DFT results

monoclinic gallia, complex of substitutional N on the O site and interstitial Li (N_O–Li_i), charge +1, spin 1/2, on the O site with 3 Ga at a mean 1.87 Å, about C1 symmetry, nucleus: Ga with 3 O at 1.84 to 1.87 Å and 1 N at 1.89 Å, 1.89 Å from the atom with the most spin by PBEsol on HSE06 geometries (remark: the isotropic part lacks core polarization) -> Fermi contact term for ⁶⁹Ga -114 MHz, dipolar hyperfine coupling T(⁶⁹Ga) (A∥ = A_iso + 2T) 2.76 MHz
wurtzite gallium mononitride, complex of substitutional O on the N site and a N monovacancy (ON–VN), charge +1, spin 1/2, about Cs symmetry, nucleus: Ga with 2 N at 1.96 Å and 1 O at 2.10 Å, with the most spin by r2SCAN on HSE06 geometries (remark: the isotropic part lacks core polarization; in a test radical the isotropic part was over 25% off the all-electron value) -> Fermi contact term for ⁶⁹Ga 1813 MHz, dipolar hyperfine coupling T(⁶⁹Ga) (A∥ = A_iso + 2T) 41.8 MHz